Computed values

Q: What does r2SCAN give for triclinic CoNi7Si8(01-1) (space group P-1, #2) (Ni termination above Si, Si and Ni and, on the other side, Si termination above Ni, Ni, Si, Ni, Si, Si and Co)?
A: The mean E_surf is 2.05 J/m2 and the mean direction-averaged surface stress (tensile positive) is 2.1 N/m.

Q: What does r2SCAN give for monoclinic AuIn2(001) (space group P21/m, #11) (half a plane of In termination above Au and, on the other side, half a plane of In termination above In)?
A: The mean E_surf is 0.62 J/m2 and the mean direction-averaged surface stress (tensile positive) is 0.7 N/m.

Task: estimate the r2SCAN result for the (100) surface of Sc6Ga2CO (space group P4/mmm) (ending in Sc4CO over Sc2Ga2 and, on the other side, ending in Sc2Ga2 over Sc4CO).
Answer: mean E_surf 1.39 J/m2 and mean direction-averaged surface stress (tensile positive) 1.7 N/m

Task: estimate the r2SCAN result for hexagonal Zr3CoNiIrAl3(11-21) (space group P-6, #174) (NiAl termination above Zr and, on the other side, CoIr termination above 2 Zr).
Answer: mean E_surf 1.97 J/m2 and mean direction-averaged surface stress (tensile positive) 1.8 N/m